1. trigonal MgPd3Cu2 (space group P-3m1): r²SCAN-L (remark: doubtful: it includes the strain energy of another functional's geometry) enthalpy of formation -0.36 eV per atom
2. monoclinic NbWS2Se2 (space group C2/m): optB88-vdW (remark: doubtful: it includes the strain energy of another functional's geometry) enthalpy of formation -0.92 eV per atom
3. rhombohedral ZrNb3C4 (space group R-3m), B-for-C substitution (next to 3 Nb and 3 Zr), substitution level 1/16: BEEF-vdW (remark: doubtful: it includes the strain energy of another functional's geometry) energy of substitution 0.51 eV
4. Ba2H3Br (space group P-3m1), O substituting for H (12-fold site), 16.7% O: r²SCAN+SOC net magnetic moment of the simulation cell (spin only) 0.956 μ_B, maximum local spin moment 0.459 μ_B, max. abs. orbital moment on a single atom 0.018 μ_B
5. rhombohedral B2PSb (space group R3m), Si-for-Sb substitution, substitution level 1/7: DFT (r2SCAN) length of lattice vector a 3.424 Å, cell length c 17.01 Å, mean dopant–neighbour distance over the 4 closest atoms 2.030 Å, change in cell volume per atom -2.988 %
6. hexagonal Ca3Au2AgIn3 (space group P-62m), (10-10) facet, 20.5 Å thick film: DFT (r2SCAN) work function 3.18 eV
7. orthorhombic MoWSe6 (space group Amm2): r²SCAN+rVV10 theoretical energy band gap 0.00 eV
8. trigonal In2Ga4P3Sb3 (space group P3m1), Al-for-Ga substitution (next to 3 P and 1 Sb), Al doping level: 6.25%: HSE12s+SOC theoretical energy separation between the highest filled and lowest empty states 0.059 eV
9. CoNiCu6 (space group P3m1), (11-20) surface, 6.2 Å film: DFT (PBEsol) electronic density of states near the Fermi level (within about 0.2 eV) 0.687 states/eV per atom, DOS spin polarization near E_F -47.30 %, maximum local spin moment 1.834 μ_B
10. rhombohedral ZrV3C4 (space group R-3m), (11-20) facet, 6.0 Å thick film: hybrid DFT (HSE06) work function 3.81 eV
11. rhombohedral MgHgZn2S4 (space group R3m), I-for-S substitution (next to 1 Hg and 3 Mg), substitution level 1/16: DFT (PBEsol) (remark: doubtful) net magnetic moment of the simulation cell (spin only) 0.281 μ_B, maximum local spin moment 0.025 μ_B
12. monoclinic Cd3Zn2SSe4 (space group Cm), neutral Zn self-interstitial, 30-atom cell, chemical potentials of the pure elements: PET-OMat-S (machine-learned potential) formation energy 1.93 eV
13. triclinic CaSb2S4 (space group P1), neutral vacancy on the S sublattice (site 5 of 8), 28-atom cell, chemical potentials of the pure elements: DFT (PBEsol) formation energy 1.14 eV
14. tetragonal Sr4AuGa (space group P4/mmm), (101) facet, 11.1 Å thick film: DFT (PBEsol) mean nearest-neighbour distance 3.126 Å, extent of the slab's atomic coordinates along the surface normal 10.17 Å, closest atom–atom distance 3.043 Å
15. hexagonal Ca3PdIn3Ge2 (space group P-62m), (10-10) facet, 18.9 Å thick film: optB88-vdW (remark: doubtful: it includes the strain energy of another functional's geometry) surface energy 0.92 J/m²
16. monoclinic MnCoP6 (space group C2/m), neutral vacancy on the Mn sublattice, 32-atom cell, chemical potentials of the pure elements: hybrid DFT (HSE06) (remark: doubtful: it includes the strain energy of another functional's geometry) formation energy 3.12 eV
17. trirutile Ta2VO6: CAM-B3LYP (remark: not the ground state) theoretical largest energy gap near the Fermi level 4.572 eV, theoretical energy separation between the highest filled and lowest empty states 4.572 eV, maximum local spin moment 2.401 μ_B
18. rhombohedral Sc3ZrCo8 (space group R3m), neutral vacancy on the Co sublattice (site 2 of 4), 36-atom supercell: hybrid DFT (HSE06) (remark: doubtful: the cells may be in different spin or electronic states, so their differences needn't come from the stated change) electronic density of states near the Fermi level (within about 0.4 eV) 0.753 states/eV per atom
19. TiMnTe4 (space group P-3m1), Nb substituting for Ti, 1 in 4: DFT (r2SCAN) (remark: doubtful) net magnetic moment of the simulation cell (spin only) 12.46 μ_B
20. tetragonal VWPd4 (space group P4/mmm), (101) facet, 10.6 Å thick film: N12 (remark: doubtful: it includes the strain energy of another functional's geometry) surface energy 2.26 J/m²
21. orthorhombic Cu2HgSiTe2S2 (space group Fmm2): hybrid DFT (HSE06) mixing energy relative to Cu2HgSiTe4 and Cu2HgSiS4 in the I-42m structure 44.29 meV atom⁻¹
22. PtSSe (space group P-3m1), sheet, 2 layers: rev-vdW-DF2 (remark: doubtful) conduction band minimum below the vacuum level 5.49 eV
23. SnGe3 (space group Cmcm), neutral Ge vacancy (next to 2 Ge and 2 Sn), 32-atom cell: DFT (r2SCAN) electronic density of states near the Fermi level (within about 0.4 eV) 0.192 states/eV per atom
24. Cd3HgTe4 (space group P3m1), (11-20) surface, 6.9 Å film: DFT (PBEsol) theoretical minimum direct band gap 1.611 eV; vs observed: Cd0.75Hg0.25Te (alloy, F-43m): optical gap 1.15 eV (film, electrodeposited as x = 0.72, annealed at 300 C with Hg loss, optical absorption)